Computed values

When LiCuS (F4̄3m) is calculated with PBEsol+U, the static relative permittivity is 10.2.

We ran PBEsol on zinc-blende CdS (F4̄3m) (-1% biaxial strain in the (110) plane) (remark: doubtful) and found that its static relative permittivity is 9.8. Measurements on unstrained CdS (P63mc) find a static permittivity of 9.3.

We ran r2SCAN on CdGaAlSe₄ (I4̄) (on the lattice of ZnGaAlSe4) and found that its static relative permittivity is 9.0.

When SnSi4C5 (I-4m2) (at 15 GPa) is calculated with PBEsol (remark: doubtful), the static relative permittivity is 10.8.

When ordered AlP₀.₅As₀.₅ (R3m) (+1% biaxial strain in the (0001) plane) is calculated with PBEsol, the static relative permittivity is 11.1.

When ordered Sn₀.₂₅Si₀.₇₅C (P4̄3m) is calculated with r2SCAN, the static relative permittivity is 10.9.

When β-Si₃N₄ (-2.4% biaxial strain in the (0001) plane) is calculated with PBEsol, the static relative permittivity is 8.3. Measurements on unstrained Si3N4 (β, P63/m) find a static permittivity of 7.9 (ceramic, 298 K).

When BeHgZn2S4 (P3m1) is calculated with PBE (remark: doubtful), the static relative permittivity is 11.5.

When HfSi₂C₃ (P6₃mc) is calculated with PBEsol (remark: doubtful), the static relative permittivity is 15.7.

When LaYO₃ (P3m1) is calculated with PBE, the static relative permittivity is 24.2. Measurements on LaYO3 (Pnma) find a static permittivity of 29 (film, La2O3 and Y2O3 combined 1:1).

When ordered Sc₀.₂₅Ga₀.₂₅Al₀.₅N (P3m1) is calculated with PBE, the static relative permittivity is 10.9.

When Al2TeSe (R3m) is calculated with PBE+D3(BJ) (remark: doubtful), the static relative permittivity is 9.5.